DFT results

DFT (r2SCAN) predicts that Al4InP2Sb3 (#8) has an energy of formation of -0.37 eV/atom.
DFT (r2SCAN) gives PbSnBe2PAs3 (#1) an energy of formation of -0.19 eV/atom.